Simulation summary

Calculations on a shorted capacitor of polar (Pca21) Hf0.5Zr0.5O2 (001) between Si-ended CoSi2(001) electrodes (8 cation planes thick, ordered alloy, fluorite-type CoSi2 strained to fit the film, abrupt single-domain model, polarization counted from cubic fluorite, with 1/2 O added for each outermost cation at its top interface, polarized toward the top interface, planes counted from the interface that the polarization points away from) with r2SCAN+rVV10 (remark: not checked against measurements; the electrode is strained by up to 5.1%) yield an out-of-plane polar offset Δz(cation–anion) at cation plane 8 of 0.27 Å.